First-principles data

Q: What does PBEsol give for rhombohedral Ga3Al4P4As3 in R3m, No. 160?
A: The computed widest gap in the density of states around EF is 1.140 eV and the computed E_gap (HOMO-LUMO) is 1.140 eV.

Task: estimate the r²SCAN+SOC result for the neutral C interstitial (C_i) in orthorhombic Au2Cu3Zn3 in Pmmm, No. 47 (32-atom cell).
Answer: mean density of states in a window of roughly ±0.4 eV centred on EF 0.270 states/eV per atom

Q: What does PBEsol give for a S substitutional on B (SB) in tetragonal CaPt3B in P4mm, No. 99 (1 in 8)?
A: The mean density of states in a window of roughly ±0.4 eV centred on EF is 0.316 states/eV per atom.

Task: estimate the LDA+U result for a Te substitutional on Zn (Te_Zn) (site 1 of 2) in orthorhombic Zn3V2O8 in Cmce, No. 64 (1 in 6).
Answer: computed E_gap (HOMO-LUMO) 0.777 eV

Q: What does LDA give for the (110) surface of BaPdS2 in Cmcm (17.0 Å film)?
A: The electron affinity χ is 3.19 eV.

Task: estimate the HSE03 result for a (001)-oriented tetragonal HfTaC2 surface in P4/nmm, No. 129 (9.0 Å film).
Answer: computed band gap 0.00 eV

Q: What does MS-B86bl give for an Y substitutional on Zr (YZr) (next to 12 Cr, 3 Ta and 1 Zr) in monoclinic Zr3TaCr8 in Cm, No. 8 (1 in 9)?
A: The mean density of states in a window of roughly ±0.4 eV centred on EF is 0.763 states/eV per atom.

Task: estimate the r²SCAN result for a (100)-oriented orthorhombic SrSnS2 surface in Pmn21, No. 31 (8.3 Å film) (remark: doubtful: it includes the strain energy of another functional's geometry).
Answer: surface energy per unit area 0.38 J m-2